compound  space group  case  theory  mean electron effective mass [electron masses]
SnGeBi4Te8  -  sheet  PW91  0.10
Pb2SbBr  No. 156  -  GLLB-SC  0.40
PbZrO3  P4mm  -1% biaxial strain in the (001) plane  GGA-PBEsol  0.33
La4LuSc3O12  No. 2  -1% uniaxial strain along [001]  GGA-PBEsol  1.33